DFT results

Calculations on an O atom (bonded to 1 In, 1 Ga and 1 Zn; to 1 In, 1 Ga and 2 Zn without the defect; 2.80 Å from the defect) at an O vacancy holding two H (charge 0; as two H on metals; the missing O was bonded to 2 Ga and 2 Zn; nearest metals Ga at 1.8 Å, Zn at 2.1 Å, Ga at 2.7 Å, Zn at 2.7 Å and Zn at 3.6 Å) in a-InGaZnO4 at a low density of 5.24 g/cm³ with DFT (r2SCAN) (remark: such values missed their lab check; a learned potential made the glass; includes a lasting rearrangement of the glass) yield a ¹⁷O NMR quadrupolar coupling parameter C_Q of 4.94 MHz and a quadrupolar asymmetry of 0.32.